Simulation summary

1. α-quartz SiO2(10-10) with 7.6 vicinal silanols per nm², etch step (*O)SiF3 + HF(g) + NH3(g) → *OH + NH3(g) + SiF4(g) (HF breaking the last Si-O back bond, with NH3 as the proton's relay; once the site has reacted with 2 HF), 1.31 nm² cell: HSE06-D3(BJ)//r2SCAN+rVV10 (remark: r2SCAN+rVV10 missed its lab check on barriers; a higher saddle may lie on the way; a proton is already shared or passed in the adsorbed state) energy barrier from the adsorbed reactants to the transition state 1.54 eV